formula	space group	system	measured	method	remark	result
Ag2ZnSiO4	P2/c, no. 13	temperature: 300	-	Boltzmann equation in PET-MAD, on a structure that the potential relaxed and DFT didn't	-	average lattice thermal conductivity at 300 K from the Boltzmann transport equation with a machine-learned potential 5.62 W/mK; lattice thermal conductivity along the most conductive direction at 300 K from the Boltzmann transport equation with a machine-learned potential 7.41 W/mK; lattice thermal conductivity along the least conductive direction at 300 K (BTE, machine-learned potential) 3.99 W/mK; anisotropy factor κ_lat(max)/κ_lat(min) at T = 300 K from the BTE with MLIP force constants 1.86; average isotopically pure lattice thermal conductivity at 300 K (BTE, machine-learning potential) 5.70 W/mK; MLIP-BTE average phonon linewidth normalized by frequency at 300 K 2.1 %
Hg2(OH)Cl	Cm, no. 8	-	-	the Bethe-Salpeter equation (on r²SCAN's bands)	-	BSE-calculated electron–hole binding energy of the lowest-lying spin-singlet exciton 0.317 eV; energy of the first bright exciton relative to the lowest singlet exciton 0.000 meV; total oscillator strength f_tot of the first bright exciton 2.07 per nm³; exciton singlet–triplet splitting 188.6 meV
ZnThN2	R-3m, no. 166	-	-	DFT-HSE06	-	calculated min. direct gap 3.14 eV
CrP2H	R-3m	-	-	r²SCAN+rVV10	without LO-TO splitting	highest optical phonon frequency at Γ 2343 1/cm
CaNi2Ge2	P-3m1, no. 164	-	-	DFT-r2SCAN	-	ρ 5.50 g/cc; decomposition energy (negative if stable) 203 meV/atom; cohesive energy per atom 4.18 eV per atom; Fermi-level density of states 0.43 per eV per atom
P4O7S	Pmn2_1, no. 31	-	-	r²SCAN+rVV10	-	net magnetic moment μ 0.0 μB/atom
cubic ZrOS	-	-	-	DFT-r2SCAN	-	maximum electromechanical coupling coefficient k_t² 1.3 %; maximum longitudinal piezoelectric coefficient d33 5.4 pC/N; maximum longitudinal piezoelectric stress coefficient 0.66 C m⁻²; largest transverse piezoelectric stress coefficient e31,f of a film clamped in plane 0.67 C m⁻²; piezoelectric voltage coefficient g33 along the direction of its maximum 34.8 mV m/N; max. harvester FoM e31,f²/ε 3.0 GPa
PON	Pmmn, no. 59	-	-	DFT-HSE06	-	calculated bandgap energy 4.3 eV
2H-LiNbSe2	-	-	-	DFT-r2SCAN	-	calculated min. direct gap 1.42 eV
BiMg2GaTe2	P6_3/mmc, no. 194	-	-	rev-vdW-DF2	-	calculated bandgap energy 0.0 eV
LiTl2ScCl6	Fm-3m, no. 225	-	-	r²SCAN+rVV10	-	volume 24 A^3/atom
Pa3Co2Ge3	Cmcm, no. 63	-	-	DFT-r2SCAN	-	formation energy from the elements -0.5 eV per atom
AcTaO4	I4_1/a, no. 88	-	-	DFT-r2SCAN	-	volume 15 A^3/atom
GaAs	P6222	-	GaAs (zincblende, F-43m): density = 5.317 g/cm³	r²SCAN+D4	-	ρ 5.88 g/cc; decomposition energy (negative if stable) 211 meV/atom
BaPb2F6	I4/mmm, no. 139	-	-	DFT-HSE06	-	volume 18 A^3/atom
Hg2InSe3I	P2_1, no. 4	-	-	DD-RSH-CAM with spin-orbit coupling	-	calculated bandgap energy 1.5 eV